DFT results

With DFT (PBEsol), we obtain for BaGeZr2O6 (space group Pmm2, orthorhombic) a formation energy of -2.87 eV/atom.
Calculations on Sn2Cu2Ag3Pd (space group Pm, monoclinic) ((100)-plane biaxial strain: +1%) with DFT (PBE) yield a density of states within about 0.2 eV of the Fermi level of 0.318 states/eV per atom.
With LAK, we obtain for ordered Co2In0.5Al0.5B2 (space group Cmmm, orthorhombic) (remark: doubtful: it includes the strain energy of another functional's geometry) a formation energy of 0.04 eV/atom.
With SevenNet-l3i5 (machine-learned potential), we obtain for WZrHfN3 (space group P3m1, trigonal) a shear modulus (Hill average) of 71.07 GPa, a Young's modulus (Hill average) of 197.6 GPa, an elastic constant C11 of 415.7 GPa, an elastic constant C12 of 276.2 GPa, an elastic constant C13 of 240.8 GPa and an elastic constant C33 of 373.3 GPa.
With GFN1-xTB (tight binding), we obtain for ordered Si0.5Ge0.5 (space group P63/mmc, hexagonal) a density of states within about 0.2 eV of the Fermi level of 0.458 states/eV per atom, a mean Fermi velocity of 6.481 10⁵ m/s, a shear modulus (Hill average) of 36.61 GPa, a Young's modulus (Hill average) of 98.34 GPa and an energy relative to the I-4m2 structure of 386.5 meV/atom.
With DFT-LDA, we obtain for TiSiC2 (space group P3m1) a calculated band gap of 0.68 eV.
Calculations on Al2InN3 (space group P63mc, hexagonal) with AM05 yield an electron effective mass of 0.22 m_e.
Calculations on ZnSn3O4 (space group Cmmm, orthorhombic) with DFT (PBEsol) yield a density of 7.162 g/cm³, a mean distance to the nearest neighbour of 2.291 Å, a lattice constant a of 7.415 Å, a lattice constant b of 9.508 Å, a lattice constant c of 3.193 Å and a mean distance from the Sn site to its 6 nearest neighbours of 2.513 Å.
Calculations on Sn2ZrCaSi2 (space group Imm2, orthorhombic) with TPSS (remark: doubtful: it includes the strain energy of another functional's geometry) yield a formation energy of -0.18 eV/atom.
Calculations on a 2D sheet of VHfSiGeTe8 with DFT (PBE) yield a calculated band gap of 0.39 eV.
Calculations on MnFePtPd5 (space group Pmmm) (on the lattice of MnFePtNi5) with DFT-LDA yield a magnetic moment of 0.98 μB/atom.
With GW (G₀W₀@PBEsol), we obtain for AlInO3 (space group R3c, rhombohedral) ((10-10) biaxial strain, ε∥ = +1%, ε⊥ = 0) a calculated band gap of 3.72 eV.